crystal; symmetry; case; functional; remark; result
amorphous HfO2 between Pt(111) electrodes; -; model's only Hf atom bonded to six O and two Pt in the amorphous HfO2 in a stack; PBEsol on r2SCAN geometries; "atoms' shifts narrowly missed their lab check; one small model of the interface; the stack has a lower, rebuilt form; the shift's zero is unsure by a few tenths of an eV; the frozen core made Hf's shifts 21% too large in test molecules"; initial-state Hf 4f binding-energy shift (relative to the mean line 3 to 5.5 Å from the metal in the amorphous HfO2) 0.27 eV
aluminum- and scandium-doped Pca2_1 HfO2 with the two dopants on 3.12% and 3.12% of the cation sites respectively and 1.56% of the O sites vacant for charge compensation; -; no applied stress, Hf30AlScO63 quasirandom supercell (one configuration), homogeneous reversal via polar-spacer layer interchange; LDA; "not checked against measurements; another path to the same state is lower"; switching barrier 128.6 meV per formula unit
isolated Cr⁰–Sb⁰ atom pair; -; energetically lowest electronic state obtained; scalar-relativistic r2SCAN; -; "energy of the next electron configuration found above the lowest (0.3 Å apart) 0.14 eV; energy of the next electron configuration found above the lowest (0.45 Å apart) 0.39 eV; energy of the next electron configuration found above the lowest (0.7 Å apart) 0.77 eV; energy of the next electron configuration found above the lowest (0.8 Å apart) 0.38 eV; energy of the next electron configuration found above the lowest (0.9 Å apart) 0.39 eV; energy of the next electron configuration found above the lowest (1 Å apart) 0.54 eV"
F on O's site in amorphous In-Ga-Zn oxide (In:Ga:Zn = 2:3:1); -; Fermi level at the conduction band minimum, against ½F2 and ½O2; HSE06 (relaxed in HSE06); "a learned potential made the glass; not checked against measurements"; standard deviation over sites of the formation energy (charge +1) 0.47 eV
H-covered Ge(001)-2×1; -; "reaction PH3(g) + H* → PH2* + H2(g) (exchange with a surface group; the two bonds swap partners) at a surface Ge atom, 2.56 nm² cell"; RPBE//r2SCAN+rVV10; not checked against measurements; "adsorption energy before reaction (negative if bound) 0.20 eV; reaction energy (from the separated reactants to the separated products) -0.13 eV; reaction energy (from the separated reactants to the adsorbed products, before desorption) -0.09 eV; desorption energy of the gaseous product -0.05 eV"
gas-phase dissociation GaCl(OMe)⁺ → GaCl⁺ + OCH3; -; -; ωB97M-V//ωB97X-D3(BJ); not checked against measurements; dissociation energy at 0 K 3.49 eV
loss of one H atom from adsorbed SiH3 to the Mo(111) surface, leaving SiH2* and H*; -; -; r2SCAN+rVV10//rev-vdW-DF2; not checked against measurements; reaction energy (each species adsorbed separately) -0.25 eV
Mg_In defect in a free-standing InSe monolayer; -; -; rev-vdW-DF2; such values missed their lab check; "transition level above valence band (+1/0) 0.22 eV; transition level below conduction band (+1/0) 1.24 eV; transition level relative to the vacuum level (+1/0) -5.93 eV; transition level above valence band (0/-1) 0.74 eV; transition level below conduction band (0/-1) 0.73 eV; transition level relative to the vacuum level (0/-1) -5.42 eV"
bare Cu(111) surface relative to amorphous SiO2 with 4.1 OH nm⁻²; -; "initial uptake of (cyclopentadienyl)tris(dimethylamido)hafnium after the inhibitor hexafluoroacetylacetone (enol) (100 Pa; a full layer wherever it stays), precursor pressure of 10 Pa"; transition-state theory on optB88-vdW//r2SCAN+rVV10 (no better than guessing on published processes); "r2SCAN+rVV10 missed its lab check on sticking probabilities; first steps on ideal surfaces, not a film's selectivity; one patch of a glass that a learned potential made; the slab has a lower form; this approach missed its lab check on selectivity; uptake on Cu(111) is rough"; "log10 of the uptake rate on Cu(111) over that on SiO2 (150 °C) -11.8; log10 of the uptake rate on Cu(111) over that on SiO2 (250 °C) -0.8; log10 of the uptake rate on Cu(111) over that on SiO2 (350 °C) -1.6"
isolated S⁰–Mn⁰ atom pair; -; lowest-lying state found, measured from the free-atom dissociation limit; scalar-relativistic PBE0; not checked against measurements; interaction energy (1.8 Å apart) -2.344 eV
gaseous BCl2(OPh)⁻; -; doublet, anion of: dichloro(phenoxy)borane; ωB97X-D3(BJ); -; "shortest B-Cl distance (center to ligand) 1.852 Å; longest B-Cl distance (center to ligand) 1.881 Å; B-O distance 1.440 Å; Cl-B-Cl angle 111 degrees; smallest Cl-B-O angle 109 degrees; largest Cl-B-O angle 113 degrees"
bixbyite indium oxide; Ia-3, cubic; P-for-O substitution, net magnetization 1 μB (q = +2), 0 μB (q = +1); HISS; "it has rearranged away from the named sites; one charge is never the lowest (negative U); the host also self-traps holes; such values missed their lab check"; emission width at 0 K (hole capture at charge +1) 0.43 eV